DFT results

Within optB88-vdW//r2SCAN+rVV10, the reaction SiMe3(NMe2) → SiMe3* + NMe2* (SiMe3(NMe2) = (dimethylamino)trimethylsilane) on amorphous MoO<sub>3</sub>, OH coverage 4.1 nm⁻² (native MoOx model) (1.46 nm² cell) (remark: r2SCAN+rVV10 missed its lab check on barriers; one patch of a glass that a learned potential made) is found to have an energy of the transition state with respect to the separated reactants of 0.13 eV.

Within PBEsol ΔSCF on r2SCAN geometries, a P monovacancy (V<sub>P</sub>) in zincblende GaP (F-43m, no. 216) (charge +1, atom: Ga with 3 P at 2.38 to 2.44 Å, 2.1 Å from the defect) (remark: such values missed their lab check, which had only other elements) is found to have an E<sub>B</sub>(Ga 2p) − E<sub>B</sub>(Ga 2p, perfect crystal) of 0.06 eV.